compound	system	method	remark	TS Ru···C distance (bond cleavage) [Å]	absolute value of the transition-state imaginary frequency, frozen slab [1/cm]	q_Bader(ads) at the TS [e]	ΔZPE‡ (forward) [eV]
reaction Ru(dmbd)* → Ru* + dmbd* on Ru(0001)	dmbd: 2,3-dimethylbutadiene	rev-vdW-DF2	DFT didn't follow the whole path	2.98	49	-0.51	-0.11